Simulation summary

At the r²SCAN+D3(BJ) level, TiPt2S2Se4 [P3m1, no. 156] (-1% biaxial strain in the (0001) plane) shows a lowest zone-center optical phonon frequency (negative if imaginary) of 25.48 1/cm.
According to SevenNet-0 (machine-learned potential), Sr2MnO3 [Immm] (+0.5% uniaxial strain along [010]) has a lowest zone-center optical phonon frequency (negative if imaginary) of 73.96 1/cm.
At the r²SCAN+D3(BJ)-ATM level, BaSrAu4O4 [I-4m2] shows a volume per atom of 18.1 Å³/atom.
At the r²SCAN+rVV10 level, W3SSe5 [P3m1, no. 156] (on the lattice of Zr3SSe5) shows a calculated energy gap of 0.00 eV.
At the TM level, Mg2ZnN2 [I4/mmm] (-2% uniaxial strain along [100]) (remark: doubtful: the gap is so narrow that the bands may be crossed or inverted) shows a calculated energy gap of 0.05 eV.
According to PET-OMAD-S (machine-learned potential), CaBiN [Pmmn] has a lowest zone-center optical phonon frequency (negative if imaginary) of 46.00 1/cm.
At the HSE level, Ti8CN [Fm-3m, no. 225] shows a B_0 of 168 GPa.
At the TM level, Cs2SnCl4I2 [I4/mmm, no. 139] shows a m_e* of 0.39 mₑ.